Computed values

Compound  Symmetry  System  Functional  Remark  Result
Heusler LuCu2In  No. 225  -  r2SCAN  -  heat of formation -0.4 eV per atom
CoCu5  No. 123  uniaxial strain ∥ [001]: +0.75%  PBEsol  -  near-Fermi-level density of states (DOS, window half-width ≈ 0.2 eV) 0.589 states/eV per atom; spin polarisation in the vicinity of the Fermi level -48.72 %; maximum atom-resolved spin moment 1.617 Bohr magnetons; strain-induced change in total energy 0.240 meV/atom; uniaxial stress (tension positive) 0.832 GPa
rutile RuO2  -  under biaxial strain of -1.5% in the (001) plane  r2SCAN  -  near-Fermi-level density of states (DOS, window half-width ≈ 0.2 eV) 0.482 states/eV per atom; strain-induced change in total energy 6.724 meV/atom; mean in-plane stress σ_∥ (positive = tensile) -7.108 GPa
FeSi-type PtAl  -  under biaxial strain of +1.6% in the (111) plane  CHGNet 0.3.0 (machine-learned potential)  -  lowest optical-branch frequency at the BZ center (negative for an imaginary mode) 46.79 cm⁻¹
KTiF2Cl2  No. 123  -  LDA  -  magnetic moment 0.2 Bohr magnetons per atom
RuPdSi  No. 216  -  PET-OMAD-S (machine-learned potential)  -  speed of sound (longitudinal, polycrystalline) 5.785 km/s; polycrystalline shear wave velocity 2.677 km/s; Debye temperature from elastic wave velocities 367.8 K
MgCd2SSe2  No. 156  -  PBEsol  -  Hill shear modulus 36.80 GPa; Young's modulus (Voigt–Reuss–Hill average) 94.46 GPa; elastic stiffness constant C11 121.4 GPa; elastic stiffness constant C12 47.08 GPa; elastic stiffness constant C13 49.76 GPa
IrRhZnGa  No. 216  under biaxial strain of +3% in the (110) plane  optB86b-vdW  -  atomic volume 14 Å³/atom
LiTaS3  No. 161  -  HSE06  -  theoretical energy band gap 1.6 eV
MgPd3Cu2  No. 164  -  PBEsol  without LO-TO splitting  highest optical phonon frequency at Γ 311 cm⁻¹
MoSi2-type Au2Al  -  uniaxial strain ∥ [110]: +0.8%  r2SCAN  without LO-TO splitting  highest optical phonon frequency at Γ 197 cm⁻¹
Cd3Hg3Se2Te4  No. 8  -  PET-MAD-S 1.6 (machine-learned potential)  -  atomic volume 33 Å³/atom